Formula & Symmetry & Case & Method & Result \\
\hline
TiSnBa$_2$O$_6$ & P4/mmm & - & PBE & volume 14.0 Å³ per atom \\
(010) TiSiO$_4$ surface & Cmmm & 6.4 Å film & PBE & EA 6.23 eV \\
SnHfSe$_4$ & P2/m & nanosheet, 2 layers & LDA & density of states within about 0.2 eV of the Fermi energy 0.277 states/eV per atom \\
(010) Al$_3$Ni$_2$Pt surface & Cmmm & 12.3 Å film & PBEsol & calculated band gap 0.00 eV \\
Sn2GeSi & P-4m2 & - & LAK & bulk modulus B$_0$ 54 GPa \\
α-cristobalite SiO2 & P41212 & (001) surface, 7.1 Å film & PBE & ⟨d$_{NN}$⟩ 1.599 Å; separation of the film's two opposite outermost atomic planes 6.314 Å; separation of the closest pair of atoms 1.533 Å \\
TaSiC2 & P3m1 & neutral H interstitial, 32-atom cell & RPBE & density of states within about 0.4 eV of the Fermi energy 0.249 states/eV per atom \\
SnGe2 & P-3m1 & (11-20) surface, 4.3 Å film, hydrogen-capped & PBE & EA 3.45 eV \\